With r2SCAN+rVV10, we obtain for R3m InGaZnO4(11-20) on Pnma GeSe(100) an ideal work of separation of 0.67 J/m², a closest atomic contact across the interface of 1.93 angstrom and an interfacial dipole energy of -0.18 eV.
With r2SCAN+rVV10 with HSE06 band edges, we obtain for YPd$_{3}$(110) on ZrGeTe$_{4}$(010) (remark: this method failed a lab check: a barrier's change between two metals on one substrate) an n-type SBH of 0.31 eV and a p-type SBH of 0.33 eV.
Calculations on PdAs$_{2}$(100) on Zn(0001) with r2SCAN+rVV10 yield an ideal work of separation of 1.18 J/m², a closest atomic contact across the interface of 2.46 angstrom and a CPD of 0.90 eV.
Calculations on Zr$_{3}$AlN(001) on SrHBr(001) with r2SCAN+rVV10 (remark: this method failed a lab check: work of separation) yield an ideal work of separation of 0.54 J/m².
Calculations on Ba$_{3}$V$_{2}$O$_{8}$(01$\bar{1}$2) on AlInN$_{2}$(100) [wurtzite (11-20)] with r2SCAN+rVV10 yield an ideal work of separation of 1.13 J/m², a closest atomic contact across the interface of 1.89 angstrom and an interfacial dipole energy of -2.20 eV.
With r2SCAN+rVV10, we obtain for Fe(110) on HfO2(101) (tetragonal zirconia structure) an interface spacing of 1.29 angstrom.
In experiments on Al on SiC, the Schottky barrier for electrons is 1.3 eV (300 K, n-type, highest reported value). In experiments on Al on SiC (6H), the Schottky barrier for holes is 1.36 eV (p-type, photoresponse). Calculations on 4H-SiC(000$\bar{1}$) contacted by Al with r2SCAN with HSE06 band edges (remark: this method failed its lab check) yield an n-type SBH of 2.11 eV and a p-type SBH of 1.03 eV.
With r2SCAN+rVV10 with HSE06 band edges, we obtain for PtTe$_{2}$(0001) on UO$_{2}$F$_{2}$(0001) (remark: this method failed a lab check: a barrier's change between two metals on one substrate) an n-type SBH of 0.88 eV and a p-type SBH of 3.42 eV.